the reaction TaF5(g) + 5/3 NH3(g) → TaN(s) + 1/3 N2(g) + 5 HF(g) was studied in RPBE//rev-vdW-DF2 (remark: this method missed its lab check, putting depositions too far uphill), where its electronic reaction energy equals 4.63 eV, its reaction free energy with each gas at 1 bar (200 °C) equals 2.93 eV, its reaction free energy with each gas at 1 bar (300 °C) equals 2.61 eV and its reaction free energy with each gas at 1 bar (400 °C) equals 2.29 eV.
Within r2SCAN, Sb<sub>Ge</sub> in zinc-blende Ge<sub>0.5</sub>Si<sub>0.5</sub> in F-43m (ordered cell, defect charge +1) is found to have a displacement of Sb from the lattice site of 0.00 Å.
Within r²SCAN+rVV10//rev-vdW-DF2, SiIOC(CH<sub>3</sub>)(CHC(CH<sub>3</sub>)(O))* → SiOC(CH<sub>3</sub>)(CHC(CH<sub>3</sub>)(O))* + I* on the Si-terminated (011) surface of MnP-type RhSi (b < a < c) (remark: not checked against measurements) is found to have a reaction energy (each species adsorbed separately) of 0.56 eV.
thermal ALD of Mo on Mo(321) using CpMo(CO)2(NO) followed by O<sub>3</sub> (doses: 10 Pa for 2 s then 100 Pa for 10 s, with 5 s purges) was studied in a mean-field microkinetic model on r²SCAN+rVV10//rev-vdW-DF2 (worse than guessing on published processes) (remark: this model missed its lab check; every site acts as a step edge in the model; the model has no sink for the precursor's carbon, so any that stays limits growth; no sign that the precursor is stable; saturation is unsure, as dense layers rebuild the surface), where its highest temperature of the ALD window (scanned from 50 to 400 °C) equals 400 °C.
Within ωB97M-V//ωB97X-D3(BJ), the gas-phase ion-pair formation e⁻ + Mg(SMe)2 → Mg(SMe)⁺ + SMe⁻ + e⁻ (remark: not checked against measurements) is found to have a thermochemical threshold energy at 0 K of 8.41 eV.
gaseous RhCp(CO)(N2)⁻ (doublet, in loosely held pieces, anion of: carbonyl(cyclopentadienyl)(dinitrogen)rhodium) was studied in ωB97X-D3(BJ), where its Hirshfeld charge on the Rh atom equals 0.02 e and its Hirshfeld spin population on the Rh atom equals 0.77.
an α-PbO<sub>2</sub>-type (TiO<sub>2</sub>)_8 cell with 2 × Al_Ti and 1 × V_O (single quasirandom supercell with P1 symmetry at zero stress) was studied in r²SCAN+rVV10 (remark: not checked against measurements; the α-PbO2-type cell's phonons weren't tested), where its mean bond length of Ti equals 1.927 Å, its effective coordination number of Ti equals 5.3, its mean bond length of Al equals 1.839 Å and its effective coordination number of Al equals 4.9.
A C atom (in C14H17Ru; bonded to H, 2 C and Ru; one of 7 alike) of the adsorbed product of the step Ru(EtCp)2 → C14H17Ru* + H* (Ru(EtCp)2 dissociates at a C-H bond of an ethyl's CH3) on Ru(0001)-(2×2) with 0.25 ML of O in hcp sites (0.99 nm⁻² coverage) was studied in PBEsol ΔSCF on r²SCAN+rVV10 geometries (remark: not checked against measurements; the product may have lower forms), where its core-level C 1s binding-energy shift (relative to C bonded to H, 2 C and Ru in gaseous Ru(EtCp)2, 1.43, 1.43 and 2.18 Å from its heavy neighbours, after adding the adsorbate-free surface's work function) equals -0.18 eV.
Within r²SCAN+rVV10, the etch step *RhCl + *Cl → RhCl2(g) (the Rh is an adatom, and takes Cl from the terrace) on Rh(111) with 6.0×10¹⁴ cm⁻² Cl adsorbed on the terrace (periodic surface cell, 0.99 nm² in area) (remark: not checked against measurements; other bonds change too; r2SCAN+rVV10's magnetism here may be an artefact; the open-shell product is less sure) is found to have a desorption energy of the gaseous product (from its lowest adsorbed form found) of 4.05 eV.
Within B2GP-PLYP-D3(BJ)//ωB97X-D3(BJ), gaseous ScCl3(AsH3) (name: (arsine)trichloroscandium) (remark: not checked against measurements) is found to have a vertical ionization energy of 10.91 eV, an adiabatic ionization energy of 9.93 eV, a vertical electron affinity of 0.23 eV, an adiabatic electron affinity of 1.01 eV and an anion vertical detachment energy of 1.55 eV.
Within r²SCAN+rVV10, the reaction Si-OH + HF → Si-F + H2O of one molecule with one Si-OH bond in SiO<sub>2</sub> (amorphous, Si:OH = 6:1, model formula Si<sub>36</sub>O<sub>75</sub>H<sub>6</sub>) (at one 1.62 Å bond in a linkage with Si–O–H angle 118°, chosen for a low saddle-point energy, nearest neighbours 4 O for the attacked Si and 1 H plus 1 Si for the leaving O) (remark: this method missed its lab check on reaction energies; the glass is a bond-switching model) is found to have a reaction energy (from the free gas and the empty glass, with the by-product removed to the gas, negative if favourable) of -0.30 eV.
the gas-phase protolysis GeH4 + HCl → GeH3Cl + H2 was studied in transition-state theory with Eckart tunneling on PW6B95-D3(BJ)//ωB97X-D3(BJ) (remark: the same calculation in ωB97M-V missed its lab check on rates), where its log10 of the rate constant in cm³ molecule⁻¹ s⁻¹ (100 °C, high-pressure limit) equals -34.4, its log10 of the rate constant in cm³ molecule⁻¹ s⁻¹ (200 °C, high-pressure limit) equals -29.6, its log10 of the rate constant in cm³ molecule⁻¹ s⁻¹ (300 °C, high-pressure limit) equals -26.4 and its log10 of the rate constant in cm³ molecule⁻¹ s⁻¹ (400 °C, high-pressure limit) equals -24.1.